LaPt2Al3 (P6/mmm); HSE06; volume per atom: 18.5 Å³/atom